Simulation summary

DFT-r2SCAN predicts that the 12 O atoms (those within 4 Å of the defect) at interstitial H (charge -1; as H on metal; nearest metals In at 1.8 Å, In at 2.7 Å, In at 2.7 Å, In at 3.1 Å and In at 3.1 Å) in amorphous In-Ga-Zn oxide (In:Ga:Zn = 10:1:1) (remark: not checked against measurements; a learned potential made the glass; usually not the lowest form at this charge; without the cell's charged background, about 0.2 eV higher per unit of positive charge) has a mean initial-state chemical shift in O 1s binding energy with respect to the same sites in the defect-free host of -0.16 eV.